rev-vdW-DF2 predicts that Rh(acac)(cod) adsorbed on Rh(111) precovered with 5.1 O per nm² (1.57 nm² cell, acac: acetylacetonate, cod: 1,5-cyclooctadiene) has a minimum Rh-Rh bond length between adsorbate and surface of 2.90 Å, a minimum bond length from adsorbed-species carbon to surface rhodium of 2.18 Å, a minimum bond length from adsorbed-species oxygen to surface rhodium of 2.08 Å, a maximum C-C bond length within the adsorbate of 1.54 Å, a longest Rh–O bond in the adsorbed species of 2.22 Å and an intra-adsorbate C–O bond length of 1.36 Å.